Computed values

At the PBEsol level, BaS2 (space group Immm) (+3.6% biaxial strain in the (010) plane) shows a strain energy of 13.80 meV atom⁻¹ and an average in-plane stress (tensile positive) of 1.969 GPa.
According to r2SCAN, NbCs₂RbO₄ (space group I4̄2m) has an electron effective mass of 0.53 m_0.
At the r2SCAN+D3(BJ) level, VTiZrS₆ (space group P3m1) (on the lattice of ZrTiSnS6) shows a net magnetization of 0.11 μB per atom.
According to PBEsol, InSc₂Li (space group Cmcm) has a density of states within about 0.2 eV of the Fermi energy of 1.010 states/eV per atom, a Voigt–Reuss–Hill shear modulus of 32.43 GPa, a Young's modulus (Voigt–Reuss–Hill average) of 81.84 GPa, a ν (Hill average) of 0.262, a longitudinal acoustic velocity (polycrystalline average) of 4.892 km s⁻¹ and a shear sound speed (polycrystalline) of 2.779 km s⁻¹.
At the r2SCAN level, SbRhF6 (space group R-3) shows an atomic volume of 14.6 Å³ per atom.
According to AM05, PtSrSi₃ (space group I4mm) has an enthalpy of formation of -0.74 eV atom⁻¹.
According to SevenNet-0 (machine-learned potential), Al₂AgO₃Br (space group Cm) (remark: without LO-TO splitting) has a highest Γ-point phonon frequency of 854 cm-1.
At the MACE-MPA-0 (machine-learned potential) level, Al₃ScZn₂O₈ (space group R3̄m) shows an atomic volume of 10.4 Å³ per atom.